[r2SCAN ΔSCF on r2SCAN+rVV10 geometries] clean CoSi2(111) surface with Si–Co–Si trilayer termination, surface Co atom (bonded to 7 Si, and to Si of the adsorbate; 0.5 Å below the adsorbate-free surface's top heavy atom) beside reacted SiH3(NMe2) (split into C2H8NSi (on Co and Si) and H (on Co and Si)), surface coverage 0.91 nm⁻² (remark: its lab check passed, but had no case like this; its calibration, in a metal, may not carry over; other products may be lower): core-level Co 2p3/2 binding energy (from the Fermi level, calibrated to one measured line) = 778.77 eV
[r2SCAN ΔSCF on r2SCAN+rVV10 geometries] Co(0001) (clean surface), surface Co atom (bonded to 9 Co, and to 2 C of the adsorbate; 0.1 Å above the adsorbate-free surface's top heavy atom; one of 2 alike) beside intact adsorbed pyrrole, surface coverage 1.19 nm⁻² (remark: its lab check passed, but had no case like this; its calibration, in a metal, may not carry over; about the mean of a spin-split line): core-level Co 2p3/2 binding energy (from the Fermi level, calibrated to one measured line) = 778.35 eV